Computed values

When the reaction aniline → NHPh* + H* (by N-H scission, opening one of the surface's Si-Ge bonds) on Si0.5Ge0.5(100), with OH on each dimer's Si and H on its Ge, on alternate sides of the row (at a gas pressure of 10 Pa, in a 1.22 nm² simulation cell) is calculated with transition-state theory on r²SCAN+rVV10 (remark: this method missed its lab check on sticking probabilities; a higher saddle may lie on the way; one random arrangement of the alloy; the product can fall back, so it assumes a further step that takes 1 s), the common logarithm of the net per-site reaction rate in s⁻¹ at 150 °C, competition from other reactions ignored is -4.7, the common logarithm of the net per-site reaction rate in s⁻¹ at 250 °C, competition from other reactions ignored is -5.3, the common logarithm of the net per-site reaction rate in s⁻¹ at 350 °C, competition from other reactions ignored is -6.6 and the common logarithm of the net per-site reaction rate in s⁻¹ at 450 °C, competition from other reactions ignored is -7.6.
When the gas-phase dissociative electron attachment e⁻ + SnHCl3 → SnHCl2⁻ + Cl is calculated with B2GP-PLYP-D3(BJ)//ωB97X-D3(BJ) (remark: not checked against measurements), the Eth (thermochemical, 0 K) is 0.42 eV.
We ran r²SCAN+rVV10 on a Pca2_1 HfO2 (011) slab in vacuum (8 cation layers) (top and bottom surfaces each with 3 adsorbed HF per 37 Å² cell, polar direction c) (remark: not checked against measurements) and found that its average bond length d_avg in cation layer 7 counted from the face on the positive side of the polarization is 2.122 Å and its average bond length d_avg in cation layer 8 counted from the face on the positive side of the polarization is 2.083 Å.
We ran ωB97M-V//ωB97X-D3(BJ) on gaseous SiI3 (name: triiodosilyl radical) and found that its I 5p character of the excess-electron orbital in the relaxed anion is 50 %, its Si 3p character of the excess-electron orbital in the relaxed anion is 25 %, its Si 3s character of the excess-electron orbital in the relaxed anion is 23 % and its root-mean-square radius of the excess electron's orbital at the optimized anion geometry is 2.4 Å.
When the reaction SiHCl3(g) → SiCl3* + H* (dissociative adsorption; SiCl3 goes to the C atom and H to the Si atom) at an atom of a step's edge and the lower terrace's nearest (bare Si and bare C) on otherwise H-covered 4H-SiC(000-1) with bilayer steps (2.62 nm² cell) is calculated with r²SCAN+rVV10, the d_Si-C (new bond, final state) is 2.00 Å and the d_H-Si (new bond, final state) is 1.50 Å.
We ran HISS + transition-state theory with r²SCAN prefactors on H at an interstitial site in amorphous In-Ga-Zn oxide (In:Ga:Zn = 2:3:1 at. ratio) (174-atom supercell, sample 2) (remark: a learned potential made the glass; the activation energy is too high, to judge by measurements) and found that its Ea from an Arrhenius fit of the defect diffusivity over 100–400 °C, charge state +1 is 1.42 eV and its log10 of the pre-exponential factor of the diffusion coefficient in cm²/s, q = +1, from 100 to 400 °C is -1.8.
We ran HSE06 hybrid DFT on a Cu_Zr center in baddeleyite (zirconia) (charge 0, spin 1/2, about C1 symmetry, nucleus: O with 3 Zr at 2.07 to 2.18 Å, 2.67 Å from the atom with the most spin) and found that its spin-up minus spin-down p occupation in the atom's PAW sphere is 0.025 electrons.
We ran r²SCAN + one-dimensional multiphonon theory with HSE06 coupling on a H_i center in sapphire (alumina) (total spin moment of 1 μB in the 0 charge state and 0 μB in the -1 charge state) (remark: one charge is never the lowest (negative U); from an extrapolated curve; other routes probably dominate; such values missed their lab check badly, and real capture can be far faster) and found that its direct multiphonon hole capture cross-section at 300 K, charge state -1 is 3.2e-22 cm².
We ran r²SCAN+rVV10 with PBEsol's Born charges and ε∞ on the perovskite compound KTaO3 ((001)-oriented film under -3% biaxial strain, space group P4mm, pseudocubic axes with a ≤ b, single domain, 0 K, constant strain) (remark: this method missed its lab check; functionals give different space groups; r2SCAN+rVV10 missed a lab check of how strain shifts anatase's soft mode; the soft mode is very sensitive to the pseudopotentials) and found that its P_ind normal to the film (E = 1 MV/cm, softer sense) is 1.39 μC/cm² and its electrostatic energy density stored at 1 MV/cm in the dielectrically softer direction along the film normal is 0.71 J/cm³.
When Cl transfer to the surface, SiCl3OC(CH3)(CHC(CH3)(O))* → SiCl2OC(CH3)(CHC(CH3)(O))* + Cl*, on Si-terminated NiSi2(111) is calculated with rev-vdW-DF2, the dTS(Si-Cl), breaking bond is 2.32 Å, the transition-state imaginary-mode wavenumber with immobile slab atoms, sign dropped is 114 cm⁻¹, the net charge on the adsorbate at the saddle point (Bader partitioning) is -1.60 e and the ZPVE correction to the forward barrier height is -0.05 eV.
We ran scalar-relativistic CCSD(T) on an isolated pair of neutral Pd and Sb atoms (lowest electronic state found, spin-unrestricted) (remark: unlike r2SCAN's) and found that its net number of unpaired electrons at 1.2 Å is 1 and its net number of unpaired electrons at 1.6 Å is 1.
When breakdown of CCHCH(O)CCC already adsorbed on ruthenium (10-11) into CCCCHO* and CHC* is calculated with harmonic transition-state theory on r²SCAN+rVV10//rev-vdW-DF2 (remark: the same calculation in rev-vdW-DF2 missed its lab check on barriers), the log10 kf(200 °C) in s⁻¹ is 6.2, the log10 kf(300 °C) in s⁻¹ is 7.5, the log10 kf(400 °C) in s⁻¹ is 8.4 and the log10(k_rev/s⁻¹) at 300 °C, per site at unit coverages is -0.5.
When an isolated pair of neutral Br and Tl atoms (lowest electronic state found, classical scattering by the repulsive part of the potential, by centre-of-mass energy) is calculated with scalar-relativistic CCSD(T) (remark: not checked against measurements), the diffusion cross-section Q⁽¹⁾ at E = 100 eV is 5.23 Å², the diffusion cross-section Q⁽¹⁾ at E = 300 eV is 3.38 Å², the diffusion cross-section Q⁽¹⁾ at E = 1000 eV is 1.93 Å² and the diffusion cross-section Q⁽¹⁾ at E = 3000 eV is 1.05 Å².
We ran HSE06 on r²SCAN+rVV10 geometries on Pca2₁ HfO2 with 9.38% Ti on the cation sites (stress-free, one Hf29Ti3O64 SQS, homogeneous ferroelectric reversal along the tetragonal-mediated path) (remark: the tetragonal structure is distorted) and found that its calculated Eg (at the transition state) is 4.90 eV.
We ran r2SCAN meta-GGA on B on Si's site next to In on Si's site in diamond cubic Si (Fd-3m) (charge 0, C3v symmetry, local vibrational mode: the only one, 2-fold degenerate) (remark: the structure may be metastable in r2SCAN; the ground state's spin is unsure; a nearby empty level may soften the modes too much) and found that its harmonic vibrational wavenumber is 666 cm⁻¹, its harmonic mode frequency ω (64-site supercell, Brillouin zone sampled at one point) is 669 cm⁻¹ and its harmonic LVM frequency for ¹⁰B instead of ¹¹B at the defect B site is 692 cm⁻¹.
When aqueous [Ni(C7H3NO4)(H2O)3] (octahedral, triplet, ligand bound by 2 carboxyl O and 1 ring N; ligand, in any protonation state: dipicolinate) is calculated with B3LYP-D4/C-PCM with no outer waters, the highest ν_harm is 3827 cm⁻¹.
When Y-doped polar orthorhombic HfO2 (Pca2₁) with Y on 6.25% of cation sites and charge-compensating vacancies on 1.56% of O sites (coherently strained (001) film, -1% biaxial, disorder represented by one Hf30Y2O63 quasirandom cell, single ferroelectric domain, 1-axis long, 3-axis parallel to the fluorite-referenced polarization) is calculated with DFT-LDA (remark: not checked against measurements), the C44 is 91 GPa, the C55 is 93 GPa and the C66 is 135 GPa.
We ran r²SCAN-D4//ωB97X-D3(BJ) on the loss of OH from CF3SO3H to give CF3SO2 in the gas phase (parent molecule: trifluoromethanesulfonic acid) (remark: not checked against measurements) and found that its bond dissociation energy (BDE) at 0 K is 3.51 eV.
We ran ωB97M-V//r²SCAN+rVV10 on the reaction Al(PMe3)2* + 3 F* → Al vacancy + AlF3(PMe3)2(g) at a top Al atom (originally bonded to 5 F) on AlF3 in amorphous form (1.39 nm² slab cell) (remark: not checked against measurements; a state may be metastable; one site of one small amorphous model) and found that its desorption energy of the volatile etch product is 4.24 eV.
When the gas-phase dissociation Si(O)HBr⁻ → SiOBr⁻ + H is calculated with ωB97M-V//ωB97X-D3(BJ) (remark: not checked against measurements), the E_diss at 0 K is 1.48 eV.
We ran r²SCAN+rVV10 on Fe_3 cluster on monolayer WSe2 (lowest-energy isomer identified, without surface reaction) (remark: this method missed its lab check) and found that its energy released per atom when isolated adatoms aggregate into the cluster (positive if exothermic) is 0.78 eV, its formation energy per atom with respect to bulk metal is 2.83 eV and its Eb = (E_slab + n E_atom − E_cluster/slab)/n is 2.06 eV.
We ran r²SCAN+rVV10//rev-vdW-DF2 on B2 adsorbed on Ni/Si-terminated NiSi(111) (remark: the same calculation in rev-vdW-DF2 missed its lab check) and found that its reaction energy of formation from gaseous BH3 and gaseous H2 is -1.38 eV.
We ran r²SCAN-D4//ωB97X-D3(BJ) on the gas-phase dissociative electron attachment e⁻ + MoCl4(PMe3)2 → MoCl4(PMe3)⁻ + PMe3 (remark: not checked against measurements) and found that its Eth (thermochemical, 0 K) is -1.19 eV.
We ran r2SCAN meta-GGA on bulk GaAs (F-43m) in which 3.7% of the gallium sites are occupied by magnesium (impurity density 8.1×10²⁰ cm⁻³) (periodic dopants in the neutral charge state, lattice vectors of the r2SCAN-relaxed undoped host, spin-orbit effects omitted) (remark: the same calculation in HSE06 missed its lab check) and found that its ΔEBM (pristine host, rigid-band model, equal hole density) is 0.471 eV, its rigid-band optical mass of the undoped host at the same hole density is 0.413 m0 and its rigid-band unscreened plasma energy of the pristine host at equal hole density is 1.65 eV.